DFT results

rev-vdW-DF2 run on a-SiO2 surface at a coverage of 4.1 OH/nm², band of the O-H stretch of hydrogen-bonded OH bonded to Si (the lower in wavenumber of 2 such; one mode per cell) at the reacting site after the step (O)2Hf(NEtMe)2* + H2O → (O)2Hf(NEtMe)(OH)* + HNEtMe (earlier: Hf(NEtMe)4 binds at O-H and loses NEtMe as HNEtMe, then the grafted group loses NEtMe as HNEtMe to another O-H), cell covering 1.5 square nanometres (remark: one small patch, and a learned potential made the glass; the product may have lower forms) finished: average length of the stretching bonds = 0.997 Å
r2SCAN+rVV10 run on a-InGaZnO4 surface at a coverage of 6.9 OH/nm², band of the antisymmetric W-F stretch of F bonded to W (the higher in wavenumber of 2 such; one mode per cell) at the reacting site before the step O-WF5* + H2O → O-WF4(OH)* + HF (earlier: WF6 binds at O-H and loses F as HF), cell covering 1.2 square nanometres (remark: one small patch, and a learned potential made the glass) finished: average length of the stretching bonds = 1.905 Å, Cartesian interatomic force constant along the bond = 17.7 eV/Å²
r2SCAN+rVV10 run on bare iridium (111) substrate, band of the C-H stretch of CH3 bonded to N (the lower in wavenumber of 2 such; 2 modes per cell) at the reacting site before the step SiMe3* → SiMe2* + Me* (earlier: SiMe3(NMe2) dissociates at its bond to NMe2), cell covering 1.0 square nanometres finished: average length of the stretching bonds = 1.105 Å, Cartesian interatomic force constant along the bond = 25.7 eV/Å²
r2SCAN+rVV10 run on clean Si(001)-(2×1) surface, band of the symmetric Sn-H stretch of SnH2 bonded to Ge (one mode per cell) at the reacting site after the step SnH4(g) → SnH3* + H* (at neighbouring atoms of two dimers in one row (bare Si and bare Ge)), cell covering 2.4 square nanometres (remark: the product may have lower forms) finished: average length of the stretching bonds = 1.719 Å, Cartesian interatomic force constant along the bond = 12.6 eV/Å²
PBEsol run on otherwise hydrogen-covered germanium (110) face, band of the Ge-H stretch of GeH bonded to three Ge (2 modes per cell) beside the reacting site before the step Si2H6(g) → Si2H5* + H* (at two bonded surface atoms (bare Ge and bare Ge)), cell covering 1.4 square nanometres finished: average length of the stretching bonds = 1.555 Å
rev-vdW-DF2 run on aminated monoclinic HfO2(001) with 3.8 bridging NH2 and 3.8 bridging OH per square nanometre, band of the symmetric N-H stretch of NH2 bonded to two Hf (2 modes per cell) at the reacting site before the step N-H* + MoO2Cl2 → N-MoO2Cl* + HCl, cell covering 1.1 square nanometres finished: average length of the stretching bonds = 1.023 Å
PBEsol run on hydroxylated monoclinic ZrO2(-111) (bridging OH density 4.5 nm⁻²), band of the Hf-O stretch of O bonded to Hf and two Zr (one mode per cell) at the reacting site after the step O-H* + HfCl4 → O-HfCl3* + HCl, cell covering 1.3 square nanometres (remark: the product may have lower forms) finished: average length of the stretching bonds = 2.010 Å
PBEsol run on bare Ru(0001), band of the antisymmetric W-F stretch of F bonded to W (one mode per cell) at the reacting site after the step WF5* → WF4* + F* (earlier: WF6 dissociates at its bond to F), 1.0 nm² cell (remark: the product may have lower forms) finished: average length of the stretching bonds = 1.847 Å
PBEsol run on adsorbate-free α-Al2O3(0001), band of the symmetric C-H stretch of CH3 bonded to N (2 modes per cell) at the reacting site after the step SiMe2(NMe2)2 → SiMe2(NMe2)* + NMe2*, cell covering 1.4 square nanometres (remark: other bonds also changed, which the equation doesn't show; the product may have lower forms) finished: average length of the stretching bonds = 1.104 Å
PBEsol run on InP(110), clean surface, band of the In-Cl stretch of Cl bonded to In (one mode per cell) at the reacting site after the step HfCl4 → HfCl3* + Cl*, cell covering 1.5 square nanometres (remark: the product may have lower forms) finished: average length of the stretching bonds = 2.378 Å
PBEsol run on bare molybdenum (110) substrate, band of the Mo-B stretch of B bonded to two Cl and three Mo (mixed with the B-Cl stretch of Cl bonded to B and two Mo; one mode per cell) at the reacting site after the step BCl3 → BCl2* + Cl*, cell covering 1.1 square nanometres (remark: the product may have lower forms) finished: average length of the stretching bonds = 2.380 Å
rev-vdW-DF2 run on β-Si3N4(0001) with 6.0 NH2 and 6.0 NH per nm², band of the Hf-N stretch of NH2 bonded to Hf (mixed with the motion of the slab's own bonds; the higher in wavenumber of 2 such; one mode per cell) at the reacting site before the step N-HfCl(NH2)2* + NH3 → N-Hf(NH2)3* + HCl (earlier: HfCl4 binds at N-H and loses Cl as HCl, then NH3 replaces the grafted group's Cl with NH2, releasing HCl (twice)), 1.5 nm² cell finished: average length of the stretching bonds = 2.088 Å
rev-vdW-DF2 run on fluorinated wurtzite ZnO(10-10), with 11.9 F per nm², band of the symmetric Zn-F stretch of F bonded to two Zn (4 modes per cell), cell covering 1.3 square nanometres finished: average length of the stretching bonds = 1.955 Å
rev-vdW-DF2 run on AlN(10-10), with one OH on each top Al and one H on each top N, band of the Al-O stretch of OH bonded to Al (mixed with the bend of OH bonded to Al; 3 modes per cell) at the reacting site before the step O-H* + Hf(NMe2)4 → O-Hf(NMe2)3* + HNMe2, 0.9 nm² cell finished: average length of the stretching bonds = 1.752 Å
PBEsol run on bare rhodium (111) substrate, band of the Al-C stretch of CH3 bonded to Al (mixed with the rock of CH3 bonded to Al; one mode per cell) at the reacting site after the step AlMe3 → AlMe2* + Me*, cell covering 1.0 square nanometres (remark: the product may have lower forms) finished: average length of the stretching bonds = 1.954 Å